DFT results

Crystal	Symmetry	Case	Functional	Remark	Core-level Sc 2p binding-energy shift (relative to the same site in the perfect crystal) [eV]	Core-level Sc 2p binding-energy shift (relative to the mean over Sc's sites in the perfect crystal) [eV]
cubic Sc2O3	Ia-3	Mg on Sc's site, charge -1, on the Sc site with 6 O at 2.12 Å, atom: Sc with 6 O at 2.08 to 2.17 Å, 3.2 Å from the defect	HSE06 ΔSCF on r²SCAN geometries	such values missed their lab check, which had only other elements	-0.34	-0.37